PET-OMAD-S (machine-learned potential) predicts that the (10-10) surface of TaAu5 [P-62m, #189] (film thickness 17.1 Å) has an E_surf of 1.50 J m-2.
r²SCAN predicts that La2Cu4As3P [Amm2, #38] has a ρ_calc of 7.152 g cm⁻³, a mean nearest-neighbour distance of 2.540 Å, an a of 5.665 Å, a cell length b of 5.659 Å, a c lattice constant of 11.41 Å and an avg. distance from P to its 4 NNs of 2.330 Å.